Simulation summary

[rev-vdW-DF2] ZnSnO₂ (Cmc2₁, No. 36): theoretical Eg = 0.8 eV
[HSE06@PBE] GeSi₃O₈ (Cmmm, No. 65), [010], [001] shear strain component = +3.38%: theoretical Eg = 5.9 eV